Task: estimate the HSE03 result for T2-Al2MgC2 [P-3m1] (ε_[11-20] = +1%, uniaxial).
Answer: computed energy band gap 2.3 eV

Q: What does r2SCAN give for NaCl-type LaSe?
A: The elastic stiffness c44 is 18.00 GPa, the Drude plasma energy ħω_p averaged over directions is 5.471 eV, the orientation-averaged ρλ product is 12.07 10⁻¹⁶ Ω m², the Voigt-Reuss-Hill Poisson ratio ν_VRH is 0.297, the isotropic aggregate VP is 4.322 km/s and the S-wave velocity of the polycrystalline material is 2.320 km/s.

Q: What does PBE give for Al2Ru [P4/mmm]?
A: The DOS within ~0.2 eV of EF is 0.365 states/eV per atom and the mean carrier speed at the Fermi energy is 8.190 10⁵ m/s.

Q: What does PET-OMat-S (machine-learned potential) give for AlCuNi [P3m1]?
A: The formation energy is -0.2 eV per atom.